First-principles data

Q: What does DFT-r2SCAN give for the (210) surface plane of zinc titanium oxide Zn₂Ti₃O₈ in P4₃32 (top layer O, then Zn and TiO₃, from the bulk band edges)?
A: The CBM depth below vacuum is 4.5 eV.